Computed values

CuMo₂O₇ in C2/c, No. 15 was studied in r2SCAN meta-GGA, where its calculated smallest direct band-gap energy Eg,dir equals 1.13 eV.
Mg4MnN4F in I-4 was studied in r2SCAN+rVV10, where its ρ_calc equals 3.10 g/cc and its atomization energy per atom equals 4.28 eV atom⁻¹.
WMnB in Pnma, No. 62 (double counting: fixed, kelvin: 600) was studied in PBEsol+DMFT at 600 K with a fixed double counting, paramagnetic, where its charge gap of the paramagnetic DMFT solution equals 0.0 eV, its mass renormalisation factor within DMFT equals 2.5, its electronic specific heat coefficient γ per formula unit from dynamical mean-field theory equals 22.5 mJ/(mol K²), its largest PM-state long-lived site magnetic moment along one axis calculated with DMFT equals 1.1 μB and its largest single-axis instantaneous local moment from dynamical mean-field theory equals 2.18 μB.
Within r2SCAN+U, CuMnF6 in P-1 (remark: the magnetic order is undecided) is found to have a largest atomic magnetic moment of 2.57 μB, a magnetic polarization J of 0.00 T and an energy change from FM to the most stable non-FM ordering of -9 meV per magnetic atom.
Within r2SCAN+U, vanadyl molybdate in P4/nmm, No. 129 is found to have an E_form of -2.15 eV atom⁻¹.
Within DFT (PBE), Pt2Si in I4/mmm is found to have a shear modulus of 67.6 GPa and a Young's modulus of elasticity of 183 GPa.
strontium yttrium oxide in Cmcm, No. 63 was studied in r2SCAN+U, where its E_form equals -3.68 eV atom⁻¹.
NiMnSb₂O₆ in P2₁/c, No. 14 was studied in DFT (PBE), where its largest atomic magnetic moment equals 2.41 μB, its magnetic polarization J equals 0.00 T and its energy change from FM to the most stable non-FM ordering equals -7.1 meV per magnetic atom.
Within PBE0, HeSiO₂ in I-42d, No. 122 is found to have a calculated smallest direct band-gap energy Eg,dir of 9.58 eV and a ρ_calc of 2.11 g/cc.
Within HSE06 hybrid DFT, K₂PtBi₂ in P2₁/c, No. 14 is found to have a calculated smallest direct band-gap energy Eg,dir of 0.44 eV.
strontium metaniobate in Amm2, No. 38 (element: Li) was studied in r2SCAN meta-GGA, where its average Li intercalation voltage equals 1.56 V.
Ga₃O₃(BO₃) in P6₃/m, No. 176 was studied in r2SCAN meta-GGA, where its calculated smallest direct band-gap energy Eg,dir equals 4.12 eV.